Calculated properties

compound, space group, functional, per cent change in a-axis length for a unit-cell volume change of 1 per cent, Δc/c (%) per 1% ΔV/V
Nb4N5, I4/m, r2SCAN meta-GGA, 0.37, 0.26